Computed values

Crystal	Space group	Method	Formation energy per atom [eV per atom]
Si3B4	C2/m	DFT (r2SCAN)	0.0
Co2TaO6	P42/mnm	DFT (r2SCAN)	-1.9